DFT results

## 4H-SiC, substitutional Se on the C site, on the hexagonal site of C, net spin 0 μB at charge +2 and 1 μB at charge +1
DD-r2SCAN results
remark: such values missed their lab check
reorganisation energy λ for q = +2, starting at the q = +1 equilibrium geometry: 0.73 eV
Huang-Rhys parameter for charge state +2, from the relaxed geometry of charge state +1: 14
ħΩ (charge +2, +2/+1 configuration coordinate): 50 meV
ħΩ (charge +1, +2/+1 configuration coordinate): 44 meV
0 K emission peak width (FWHM) for capture of a VBM hole by the +1 charge state: 0.49 eV

## single magnesium atom substituted into the tantalum lattice 4.6 Å beneath the (110) face
r2SCAN+rVV10 on rescaled rev-vdW-DF2 geometries results
remark: the same calculation in rev-vdW-DF2 missed its lab check on pure metals
formation energy of substitutional Mg on the Ta site (referenced to the elemental solids): 1.09 eV

## zinc-blende Si₀.₅Ge₀.₅, substitutional Pt on the Si site, an ordered alloy, in its lowest form at each charge
hybrid DFT (HSE06) results
remark: the same atoms are lower as another defect; the spin is unsure; a charge isn't stable at this strain; not checked against measurements
ε(+1/0) − E_VBM at -2% (001) biaxial strain, lowest-energy orientation: -0.013 eV

## single interstitial Bi atom in a-Si₃N₄, charge +2, Fermi level at mid-gap, mean over cells' lowest sites
DD-PBE0 on r2SCAN geometries results
remark: not checked against measurements; a learned potential made the glass; the guest binds to a flaw of the glass in some cells
E_sol (ref. free Bi atom): 1.72 eV

## self-trapped holes (a peroxide at charge +2) in amorphous InGaZnO4 of low density (5.53 g/cm³), on atoms within a few Å of an O site at the top of the valence band, originally bonded to Zn at 1.89 Å, Zn at 1.91 Å, In at 2.13 Å, Fermi level at the conduction band minimum, against the perfect film
hybrid DFT (HSE06) results
remark: a learned potential made the glass; not checked against measurements, and a related check on crystals missed; a single hole may be bound too weakly; one site in one model
E_form, charge state +1: 1.86 eV

## BH₂Cl* → BH₂* + Cl* on Ni(111)
r2SCAN+rVV10//rev-vdW-DF2 results
remark: not checked against measurements
reaction energy at infinite separation of the adsorbed species: -0.34 eV

## dehydrated a-SiO₂ surface carrying free OH groups (1.4 per nm²) alongside strained, exposed Si atoms, surface Si atom (bonded to 3 O, and to O of the adsorbate; 3.1 Å below the adsorbate-free surface's top heavy atom) beside reacted MeCHO (inserted into a surface Si-O bond), coverage 0.69 per nm²
r2SCAN on r2SCAN+rVV10 geometries results
remark: one small patch, and a learned potential made the glass; the surface is metastable, as it has a lower form; other products may be lower
ground-state QTAIM charge of Si: 3.23 e
Bader charge on core-ionised Si, counting the hole's positive charge: 3.48 e

## V3B4 (Immm), r2SCAN structure, axes a < b < c
r2SCAN + Boltzmann transport with a constant mean free path results
remark: not checked against measurements
orbital magnetoresistance with the field perpendicular to the current (three-axis average, field × mean free path = 100 T nm): 1.3 %
orbital magnetoresistance with the field perpendicular to the current (three-axis average, field × mean free path = 1000 T nm): 34 %
orbital Δρ/ρ (B ∥ I, three-axis average, Bℓ = 100 T nm): 0.74 %
orbital Δρ/ρ (B ∥ I, three-axis average, Bℓ = 1000 T nm): 17 %

## Si(100)-(2×1) surface with every surface dimer terminated by one Cl per atom, etch step (*Ge)SiCl3 + Cl(g) → *Ge• + SiCl4(g) (Cl• breaking the last Si-Ge back bond, from the Si side; once the site has reacted with 2 Cl2; Ge in place of two of the site's Si neighbours), 1.18 nm² cell
RPBE//r2SCAN+rVV10 results
remark: r2SCAN+rVV10 missed its lab check on barriers; includes the strain of a crowded layer; semilocal DFT tends to lower or remove radicals' barriers
activation barrier relative to the adsorbed state: 0.40 eV
reverse reaction barrier with the products still adsorbed: 5.98 eV

## Ga- and F-doped o-Hf₀.₅Zr₀.₅O₂ (Pca2₁), Ga on 6.25% of cation sites and F on 3.12% of anion sites, stress-free, one quasi-random Hf15Zr15Ga2O62F2 cell, uniform polarization reversal through the tetragonal structure
HSE06 on r2SCAN+rVV10 geometries results
remark: the tetragonal structure is distorted
theoretical energy gap (at the transition state): 5.85 eV

## β-Si₃N₄ (P6₃/m), substitutional Ge on the Si site neighboring a vacant N site, charge -3, on the N site with 3 Si at 1.73 to 1.74 Å
DFT (r2SCAN) results
Bader atomic charge at a single Si site (distance to defect centre: 3.2 Å): 3.09 e
2-atom average of the N net atomic charge (Bader) at 3.3 Å from the defect center: -2.33 e
Bader atomic charge at a single N site (distance to defect centre: 3.5 Å): -2.33 e
2-atom average of the N net atomic charge (Bader) at 3.6 Å from the defect center: -2.33 e
Bader atomic charge at a single Si site (distance to defect centre: 3.8 Å): 3.09 e

## surface reaction CH₃CH₂CH* → CH₃CH₂C* + H* on the Al-terminated γ-TiAl(110) surface
rev-vdW-DF2 results
C-H bond length in the transition state (breaking bond): 1.62 angstrom
modulus of the imaginary harmonic frequency of the transition structure on a rigid slab: 932 1/cm
transition-state net Bader charge of the adsorbate: -1.98 e
ZPE correction to the forward barrier: -0.15 eV

## HNMe2 adsorbed on bare Ru(0001), coverage 0.99 per nm², intact
r2SCAN+rVV10 results
surface distortion energy: 0.06 eV
E(adsorbate in adsorbed geometry) − E(relaxed free adsorbate): 0.03 eV
adsorbate-surface interaction energy E_int at the adsorbed geometry: -1.69 eV
nonlocal correlation contribution to the adsorption energy (dispersion): -0.40 eV

## Ta₂N (P3̄1m), interstitial Cl atom, most stable site, Cl taken from HCl with release of H2
RPBE on rescaled r2SCAN geometries results
remark: not checked against measurements; the lowest interstitial has a host atom off its site, which may take a high barrier to reach
E_sol (no ZPE): 6.58 eV
heat of solution with the ZPE correction calculated in r2SCAN: 6.60 eV

## gaseous P(vinyl)3, name: trivinylphosphine
ωB97M-V without VV10//ωB97X-D3(BJ) results
remark: not checked against measurements
rotationally averaged electronic polarisability in the static limit: 15.6 Å3

## aqueous oxidation of the Si-H bond of SiH-H on an edge of a ten-atom cage cut from silicon and capped with H, as on a (100) face (a cluster model of silicon) by HO2⁻, 3 further explicit waters, etchant at 1 mol/L, multistep oxidation
ωB97M-V/SMD//B3LYP-D4 results
remark: this method missed its lab check; probably too high, as this functional overestimates saddles with a long O-O bond
electronic energy of the second transition state relative to the separated reactants (H-O forms, Si-H breaks, O-O breaks and H transfer): 24.1 kJ/mol